First-principles data

Q: What does r²SCAN+U give for BaLa3Ni2O8 in Amm2?
A: The hole effective mass along the b axis is 0.28 m₀, the hole effective mass along the a axis is 1.9 m₀ and the mh* along c is 3.0 m₀.

Task: estimate the r²SCAN+U+rVV10 result for thallium manganese tin chloride (Tl2MnSnCl6) in R-3.
Answer: n-type DOS effective mass 0.76 m₀, Nc at room temperature 1.7e+19 cm⁻³, spacing of the two lowest conduction bands in the spin channel of the CBM 0.38 eV, hole eff. mass 1.5 m₀, hole density-of-states effective mass 2.4 m₀ and effective density of states in the valence band at room temperature 9.2e+19 cm⁻³

Q: What does r2SCAN give for La2Co intermetallic in R-3m?
A: The lightness (L*) is 80, the CIELAB a* (+ red, − green) is -2, the b* value is 0.00 and the C* is 2.

Task: estimate the r2SCAN result for Cs2RbK(TeO3)2 in P-3m1.
Answer: E_form -1.63 eV per atom

Task: estimate the r²SCAN+rVV10 result for Li2BaTiSe4 in I-42m.
Answer: mean net atomic charge of Li from Bader analysis 0.89 e, mean net atomic charge of Ba from Bader analysis 1.47 e, mean net atomic charge of Ti from Bader analysis 1.71 e and mean net atomic charge of Se from Bader analysis -1.24 e

Q: What does HSE06 give for barium iron oxide (Ba3FeO5) in Pnma?
A: The theoretical min. direct gap is 1.41 eV.

Q: What does r2SCAN give for cobalt gold selenide (CoAuSe4) in P2/m?
A: The DOS(EF) (with SOC) is 0.06 per eV per atom.

Task: estimate the r2SCAN result for Bi2CoFeO6 in P4mm.
Answer: Néel temperature TN 434 K, mean-field transition temperature TMF 749 K, ΘCW -784 K, bandwidth of the spin-wave dispersion 109 meV, spin-wave velocity along the fastest direction 33 km s⁻¹ and min. magnon speed 16 km s⁻¹